First-principles data

CuNiSbS3 in P212121, Ni on Sb's site | r²SCAN with HSE06 band edges (remark: further charges may be stable) | trap level E_t − E_v (0/−1): 0.68 eV | trap depth E_c − E_t (0/−1): 0.74 eV